Calculated properties

- CaC₁₂ (P6/mmm), 2D sheet, 2 layers: r2SCAN+D3(BJ) work function Φ 3.50 eV
- Ru2NiCu (P4/mmm), (110) surface, 9.0 Å film: HSE06 hybrid DFT work function Φ 4.61 eV
- Fe₂AlB₂ (P4/mbm), (101) facet, 8.8 Å film: HISS (remark: doubtful) work function Φ 4.49 eV
- Ca₂Cu₃Zn (P6₃/mmc), (101̄0) facet, 9.2 Å film: WC work function Φ 1.64 eV
- HfNiGe (F4̄3m), (110) facet, 6.1 Å film: DFT (PBEsol) work function Φ 4.24 eV
- HfCuSiAs (P4/nmm), (100) facet, 5.4 Å film: r2SCAN+SOC work function Φ 4.73 eV
- BaMg₃ (Fm3̄m), (110) facet, 22.0 Å film: DFT (PBEsol) work function Φ 2.68 eV
- La₅Ag₄ (C2/m), (010) facet, 8.0 Å film: r2SCAN+D3(BJ)+SOC work function Φ 2.88 eV
- Hf₂CrIn (P4/mmm), (110) facet, 4.6 Å film: r2SCAN meta-GGA (remark: doubtful: the cells may be in different spin or electronic states, so their differences needn't come from the stated change) work function Φ 4.25 eV
- IrCu3 (P63/mmc), (10-10) surface, 4.5 Å film: r2SCAN+D3(BJ) work function Φ 4.96 eV
- Hf2Zr7 (P-62m), (10-10) surface, 7.5 Å film: HSE06 hybrid DFT work function Φ 4.12 eV
- Zr₃NbN₃ (Cmcm), (001) facet, 11.5 Å film: r2SCAN meta-GGA work function Φ 2.98 eV